{"compound": "stibnite Sb2S3", "space_group": "Pnma", "system": "(100) surface, ending in S over Sb, from the bulk band edges", "method": "hybrid DFT (HSE06)", "electron affinity [eV]": 3.95}
{"compound": "MgMoO₄·H₂O", "space_group": "P-1, triclinic", "system": "Mg self-interstitial", "method": "r2SCAN with HSE06 band edges", "remark": "further charges may be stable", "no-phonon line energy for hole trapping by the defect in charge state +1 [eV]": 4.04, "structural relaxation energy after a defect of charge +1 captures a hole [eV]": 1.03, "average vibrational quantum for hole capture by a center of charge +1 [meV]": 89, "Huang–Rhys factor (lower bound) for hole capture in the +1 charge state": 11.6, "classical energy barrier for hole capture by multiphonon emission at charge +1 [eV]": 2.21, "vertical emission energy for radiative hole capture by the +1 state [eV]": 3.01}
{"compound": "Ba4Al3Ge5", "space_group": "P-6m2", "system": "(10-14) surface, ending in AlGe3 over 4 Ba", "method": "DFT (r2SCAN)", "work function φ [eV]": 3.27}
{"compound": "Au₂InGa₂", "space_group": "P6₃/mmc, hexagonal", "system": "(10-11) facet, InGa-terminated, with Au beneath and, on the other side, Au-terminated, with Ga beneath", "method": "DFT (r2SCAN)", "average surface energy of the two slab faces [J m-2]": 0.86, "mean surface stress (f_xx + f_yy)/2 (tension positive) [N/m]": 0.2}
{"compound": "elemental silicon", "system": "Bi–N defect pair (Bi(Si)–N(Si))", "method": "DFT (r2SCAN)", "E_bind (positive = bound) for Bi(Si)⁺ + N(Si)⁻ -> (Bi(Si)-N(Si))⁰ [eV]": 1.74}
{"compound": "TaMnRuRh", "space_group": "F-43m, cubic", "system": "(100) facet, terminated by half a plane of RuRh, with TaMn beneath", "method": "DFT (r2SCAN)", "surface energy [J m-2]": 2.85}
{"compound": "CaNi₄Sn₂", "space_group": "I4/mcm, tetragonal", "system": "dilute-limit Al incorporation", "method": "DFT (r2SCAN)", "remark": "it replaces Sn", "solution energy referenced to the solute chemical potential at saturation [eV]": 0.66, "misfit volume ΔV [Å³ per solute atom]": -6.9}
{"compound": "ordered Mg₀.₂₅Hg₀.₂₅Zn₀.₅S", "space_group": "I-42m, tetragonal", "system": "Hg vacancy, under the most favorable growth conditions for the defect", "method": "r2SCAN with HSE06 band edges", "remark": "further charges may be stable", "formation energy (E_F = E_g/2) [eV]": 1.88}
{"compound": "BaRhIn₂", "space_group": "Cmcm, orthorhombic", "system": "(100) facet, BaRhIn₂-terminated, with BaRhIn₂ beneath", "method": "DFT (r2SCAN)", "surface energy [J m-2]": 0.92}
{"compound": "Ge(SeO₃)₂", "space_group": "P2₁/c, monoclinic", "system": "substitutional F impurity at the O site, 4e (0.29, 0.71, 0.59)", "method": "r2SCAN with HSE06 band edges", "E_ZPL (electron capture, initial charge +1) [eV]": 3.14, "lattice reorganization energy λ (e⁻ capture, initial q = +1) [eV]": 2.12, "average phonon energy ⟨ħω⟩ for electron trapping at a defect of charge +1 [meV]": 49, "lower limit of the Huang-Rhys parameter for electron capture at q = +1": 43.3, "classical activation energy for non-radiative electron capture by a centre of charge +1 [eV]": 0.12, "PL peak position for radiative electron capture by the +1 charge state [eV]": 1.02}
{"compound": "BaIn₂P₂", "space_group": "P6₃/mmc, hexagonal", "system": "(10-11) facet, terminated by half a plane of BaIn₂, with In beneath", "method": "r2SCAN+rVV10", "surface energy [J m-2]": 0.89}
{"compound": "Ta₂Ru", "space_group": "I4/mmm, tetragonal", "system": "(101) facet, Ta-terminated, with Ru beneath", "method": "DFT (r2SCAN)", "azimuthally averaged tensile surface stress [N/m]": 2.8}
{"compound": "La₃Au₃Bi₄", "space_group": "I-43d, cubic", "system": "Au vacancy", "method": "hybrid DFT (HSE06)", "acceptor ionization energy (0/-) [eV]": 0.01, "E_c − ε(0/-) [eV]": 0.76}
{"compound": "Ta₂PdS₆", "space_group": "C2/m, monoclinic", "system": "substitutional Cl impurity at the S site, atomic position 4i: 0.34, 0, 0.46", "method": "r2SCAN+rVV10 with HSE06 band edges", "ε(+/0) − E_v [eV]": 0.29, "donor ionization energy (+/0) [eV]": 0.02}
{"compound": "AgInP₂Se₆", "space_group": "P-31c, trigonal", "system": "substitutional S impurity at the Se site, under the most favorable growth conditions for the defect", "method": "r2SCAN+rVV10 with HSE06 band edges", "formation energy (E_F = E_g/2) [eV]": 0.04}
{"compound": "BT2", "space_group": "C2, monoclinic", "system": "(100) facet, O-terminated, with TiO beneath, from the bulk band edges", "method": "DFT (r2SCAN)", "ionization potential [eV]": 6.15}